Computed values

DFT (r2SCAN) gives KNaZnP2O7 (P21/c) an average phonon frequency of the K atoms of 97 1/cm, an average phonon frequency of the Na atoms of 210 1/cm, an average phonon frequency of the Zn atoms of 190 1/cm, an average phonon frequency of the P atoms of 636 1/cm and an average phonon frequency of the O atoms of 509 1/cm.
DFT (r2SCAN) gives MnOSbSm (P4/nmm, No. 129) an average phonon frequency of the Sm atoms of 123 1/cm, an average phonon frequency of the Mn atoms of 167 1/cm, an average phonon frequency of the Sb atoms of 115 1/cm and an average phonon frequency of the O atoms of 388 1/cm.
r2SCAN+rVV10 predicts that C2H3O3PPb (R-3, No. 148) has an average phonon frequency of the Pb atoms of 81 1/cm, an average phonon frequency of the H atoms of 1584 1/cm, an average phonon frequency of the C atoms of 727 1/cm, an average phonon frequency of the P atoms of 604 1/cm and an average phonon frequency of the O atoms of 466 1/cm.
DFT (r2SCAN) predicts that MgGeAs2 (I-42d) has an average phonon frequency of the Mg atoms of 243 1/cm, an average phonon frequency of the Ge atoms of 188 1/cm and an average phonon frequency of the As atoms of 165 1/cm.
DFT (r2SCAN) predicts that CSeY2 (R-3m, No. 166) has a centroid of the phonon DOS of 212 1/cm, a Debye temperature from the mean phonon frequency of 408 K, a largest phonon band gap of 0 1/cm, a ZPE of 39.5 meV atom⁻¹ and a mass-specific isochoric heat capacity at 298 K of 0.335 J/(g K).
DFT (r2SCAN) predicts that Cu3F4H2O2 (P21/c, No. 14) has an average phonon frequency of the Cu atoms of 209 1/cm, an average phonon frequency of the O atoms of 498 1/cm, an average phonon frequency of the H atoms of 1684 1/cm and an average phonon frequency of the F atoms of 271 1/cm.
DFT (r2SCAN) gives BaMg2Ge2 (I4/mmm) an average phonon frequency of the Ba atoms of 81 1/cm, an average phonon frequency of the Mg atoms of 218 1/cm and an average phonon frequency of the Ge atoms of 131 1/cm.
DFT (r2SCAN) predicts that Ba2IrTaO6 (Fm-3m) has an average phonon frequency of the Ba atoms of 115 1/cm, an average phonon frequency of the Ir atoms of 186 1/cm, an average phonon frequency of the Ta atoms of 186 1/cm and an average phonon frequency of the O atoms of 428 1/cm.